Computed values

compound & symmetry & system & functional & remark & result \\
\hline
a-SiO$_{2}$ slab with 4.1 surface OH per nm² & - & tetrakis(dimethylamido)molybdenum adsorbed on a full inhibitor layer of (dimethylamino)trimethylsilane (bound by SiMe3(NMe2) + H* → SiC3H9* + C2H7N; 2.8 per nm²), less one molecule per cell,, 1.45 nm² cell & rev-vdW-DF2//r2SCAN+rVV10 & not checked against measurements; one patch of a glass that a learned potential made; the slab has a lower form & molecular adsorption energy (negative if bound) -0.55 eV \\
alpha-Al$_{2}$O$_{3}$ & R-3c & Mo$_{Al}$ center, neutral, 3 unpaired electrons, 1e20 defects/cm³ & HSE06 (partly with r2SCAN force constants) + T-matrix and Boltzmann transport & the same calculation in r2SCAN missed its lab check; leaves out scattering by the defect's spin or reorientation & average phonon-defect relaxation rate 1/τ at 2 THz, force-constant change only 0.30 ns⁻¹; average phonon-defect relaxation rate 1/τ at 3 THz, force-constant change only 1.5 ns⁻¹; average phonon-defect relaxation rate 1/τ at 4 THz, force-constant change only 4.9 ns⁻¹; average phonon-defect relaxation rate 1/τ at 6 THz, force-constant change only 23 ns⁻¹; average phonon-defect relaxation rate 1/τ at 8 THz, force-constant change only 45 ns⁻¹; average phonon-defect relaxation rate 1/τ at 12 THz, force-constant change only 100 ns⁻¹ \\
clean Si(001)-2×1 with one Ge atom at the nearest top-layer site of the same type, not bonded to the site & - & reaction GeH4(g) → GeH3* + H* (dissociative adsorption) at the two atoms of one dimer (bare Si and bare Si), 2.36 nm² cell & transition-state theory on RPBE//r2SCAN+rVV10 & r2SCAN+rVV10 missed its lab check on barriers & log10 of the reaction rate per free site in s⁻¹ from the gas at 1 Torr and 400 °C -0.1; log10 of the reaction rate per free site in s⁻¹ from the gas at 1 Torr and 600 °C 0.6; log10 of the reaction rate per free site in s⁻¹ from the gas at 1 Torr and 800 °C 1.1; log10 of the reaction rate per free site in s⁻¹ from the gas at 1 Torr and 1000 °C 1.5 \\
Ru & P6$_{3}$/mmc & in biaxial tension in (10-10), equal strains in the plane, free along its normal & DFT (r2SCAN) & - & stiffness of the softest long-wavelength acoustic mode at 4% biaxial strain 140.4 GPa \\
the aqueous cleavage of the Si-Si bond of Si(OH)3-SiH3 (a cluster model of silicon) by NH2O⁻ & - & 3 further explicit waters, etchant at 1 mol/L, associative path & PBE0-D3(BJ)/SMD//B3LYP-D4 & this method missed its lab check & G$_{rel}$ of the product complex (25 °C, reference: infinitely separated reactants) -98.3 kJ mol⁻¹ \\
Cu & Fm-3m & foreign Mn atom on the (111) crystal face, unreconstructed, with the B step (close-packed, with a triangular microfacet), on the vicinal (332) surface with terraces 11.7 Å wide, one Mn per 7.6 Å of step, with Mn in place of a step-edge Cu atom & r2SCAN+rVV10 on rescaled PBEsol geometries & - & local magnetic moment on Mn 4.2 Bohr magnetons \\
hydroxylated anatase TiO$_{2}$(001) (4.7 terminal OH nm⁻²) after exchange of 0.8 OH nm⁻² for F & - & reaction OH(surface) + 1/2 F2(g) → F(surface) + 1/2 O2(g) + 1/2 H2(g), 1.28 nm² cell & HSE06//r2SCAN+rVV10 & not checked against measurements & average ΔE of reaction over the coverage range from zero to the present coverage -0.77 eV \\
gas-phase ligand exchange between SiHCl$_{3}$ and SiH$_{2}$I$_{2}$ to form SiHCl$_{2}$I and SiH$_{2}$ClI & - & - & r2SCAN-D4//ωB97X-D3(BJ) & not checked against measurements & heat of reaction ΔH at 298 K 6.4 kJ mol⁻¹ \\
amorphous multicomponent oxide with In, Ga and Zn cations in a mole ratio of 1:3:6 & - & Zn atom (with a share of the trapped electrons; neighbours O at 1.97, 1.98 and 2.02 Å; nearest metal Zn at 2.34 Å; 3.72 Å from the defect) at interstitial H (charge -1; as a hydroxyl; nearest metals Zn at 2.4 Å, Zn at 2.5 Å, Ga at 2.8 Å, Ga at 2.9 Å and Zn at 2.9 Å) & r2SCAN ΔSCF & not checked against measurements; a learned potential made the glass; it may ionize in a larger cell; metals trap two of the electrons, and in HSE06 such forms are almost never as stable as charge +1; without the cell's charged background, about 0.2 eV higher per unit of positive charge & Zn 2p core-level shift (CLS) from the mean Zn binding energy in the pristine film -1.06 eV \\
gas-phase reaction MoOF$_{4}$ + CH$_{3}$OH → MoO(CH$_{3}$O)F$_{3}$ + HF & - & - & ωB97M-V//ωB97X-D3(BJ) & - & Eckart tunnelling factor κ at 100 °C for the highest TS 1.4; Eckart tunnelling factor κ at 200 °C for the highest TS 1.3; Eckart tunnelling factor κ at 300 °C for the highest TS 1.2; Eckart tunnelling factor κ at 400 °C for the highest TS 1.1 \\
reaction Al(CH3CH(CH2)CH3)3(g) + 1/2 [NiCl2]2(g) → Ni(s) + Al(CH3CH(CH2)CH3)Cl2(g) + 2 CH3C(CH2)CH3(g) + H2(g) & - & - & ωB97M(2) with measured sublimation enthalpies & the same calculation in ωB97M-V missed its lab check & heat of reaction at 298 K (ΔH) -1.27 eV \\
Ge & Fd-3m & 90° Shockley partials, Burgers vector 1/6⟨112⟩, line along ⟨110⟩, glide plane (111), core structure: glide set, with the double-period reconstruction, dipole array with cores 20 Å apart & DFT (r2SCAN) & not checked against measurements & E$_{c}$ at r$_{0}$ = b 0.058 eV/Å; E$_{core}$ + E$_{el}$ + E$_{SF}$ per unit length of dislocation 0.482 eV/Å; prelogarithmic energy factor 0.182 eV/Å; dislocation excess volume per unit length 0.9 Å³/Å \\
a-Si$_{2}$N$_{2}$O with mixed termination (1.7 NH$_{2}$ + 3.4 OH + 3.4 NH per nm²) & - & reaction O-H* + Hf(NMe2)4 → O-Hf(NMe2)3* + HNMe2 (with further changes of bonds; Hf(NMe2)4 = tetrakis(dimethylamido)hafnium), 1.18 nm² cell & HSE06-D3(BJ)//r2SCAN+rVV10 & not checked against measurements; its edge-sharing tetrahedra may be unusually reactive; one patch of a glass that a learned potential made; the slab has a lower form & overall energy change from isolated reactants to isolated products (with annealing of the surface) -1.96 eV \\
Ag & Fm-3m & Nb on Ag's site & DFT (PBEsol) & this method missed its lab check & change in defect formation energy at -1.5% volumetric strain under hydrostatic deformation 17 meV; change in defect formation energy at +1.5% volumetric strain under hydrostatic deformation -14 meV; change in defect formation energy at -2% biaxial strain in the (111) plane 30 meV; change in defect formation energy at +2% biaxial strain in the (111) plane -5 meV; strain-induced shift in formation energy, uniaxial stress along [100], ε = -1% 0 meV; strain-induced shift in formation energy, uniaxial stress along [100], ε = +1% -4 meV \\
amorphous-phase Ga$_{2}$O$_{3}$ & - & Ga atom (neighbours O at 1.87, 1.90, 1.91 and 1.94 Å; nearest metal Ga at 2.69 Å; 1.67 Å from the defect) at an O vacancy (charge +1; the missing O was bonded to 2 Ga; nearest metals Ga at 1.7 Å, Ga at 1.9 Å, Ga at 3.0 Å, Ga at 3.5 Å and Ga at 3.6 Å) & HSE06 on r2SCAN geometries & not checked against measurements; a learned potential made the glass; this method's Ga and In couplings were 30 to 70% too small in two measured radicals; the isotropic part lacks core polarization; this form is never the stable one in HSE06 & isotropic hyperfine coupling a$_{iso}$ of gallium-69 127 MHz; smallest-magnitude principal component of the ⁶⁹Ga HFC tensor 111 MHz; ⁶⁹Ga hyperfine tensor eigenvalue of second-largest magnitude 113 MHz; principal ⁶⁹Ga HFCC (largest in magnitude) 158 MHz \\
gas-phase dissociative ionization e⁻ + SnMe3(CF3) → SnMe2(CF3)⁺ + CH3 + 2 e⁻ & - & - & ωB97M-V//ωB97X-D3(BJ) & not checked against measurements & thermochemical threshold E$_{th}$(0 K) 10.16 eV \\
antiparallel bilayer of BN in Ab Cb stacking & - & sites lettered from the bottom, anions in capitals & optB86b-vdW & not checked against measurements & valence-band maximum (VBM) vs. vacuum above the slab -5.983 eV; E$_{CBM}$ − E$_{vac}$ (top side) -1.884 eV \\
vacant Sc site on the Sc/Si-terminated (001) facet of ScSi (structure type CrB) & - & ideal cut & RPBE & the same calculation in r2SCAN missed its lab check on pure metals' adatoms; a lower path may exist & migration energy E$_{m}$ for motion along [100] 1.48 eV; sum of formation and migration energies for diffusion along [100], stoichiometric composition at 300 °C 2.48 eV; migration barrier across [100] 2.56 eV; sum of formation and migration energies for diffusion across [100], stoichiometric composition at 300 °C 3.56 eV \\
L12 Al$_{3}$Sc & - & Mn$_{Al}$ center & RPBE & not checked against measurements & maximum ∂E$_{form}$/∂ε over orientations, uniaxial tension along [100] with lateral relaxation 3 meV/% \\
diamond cubic Si & Fd-3m & Ga on Si's site next to interstitial C, charge 0, spin 1/2, about C2v symmetry, nucleus: Si with 4 Si at 2.33 to 2.36 Å, 3.23 Å from the atom with the most spin, mean of 4 alike & DD-PBE0 on HSE06 geometries & - & Voronoi spin population of the atom 0.034 electrons \\
zinc-blende GaP & F-43m & Zn$_{Ga}$–O$_{P}$, net spin 1 μB at charge -1 and 0 μB at charge -2 & hybrid DFT (HSE06) & one charge is never the lowest (negative U); the pair isn't bound at some charges & ΔQ in the one-dimensional configuration coordinate diagram (-1/-2) 8.84 amu^½ Å; largest shift in atomic position between the relaxed -1 and -2 charge states 0.84 angstrom \\
the gas-phase dissociation WF6(NHMe2) → WF6 + HNMe2 & - & - & PBE0-D3(BJ)//ωB97X-D3(BJ) & not checked against measurements & D_0 0.62 eV \\
gas-phase dissociation LaCl2(NMe2) → LaCl2 + NMe2 & - & - & PBE0-D3(BJ)//ωB97X-D3(BJ) & not checked against measurements & D_0 3.60 eV \\
bare monoclinic HfO2(001) & - & ordered monolayer of the carboxylic acid C7H6O2 (R-COOH → RCOO* + H*, R = phenyl, H* on a surface anion), 3.79 molecules per nm², 2 per cell & rev-vdW-DF2 & this kind of calculation missed its lab check; includes a rearrangement of the surface & SAM thickness (uncoated surface's top atom to molecules' top atom, H atoms excluded) 4.9 angstrom \\